Ga$_3$AlNAs$_3$ (Amm2, No. 38) by BEEF-vdW → energy of formation -0.18 eV/atom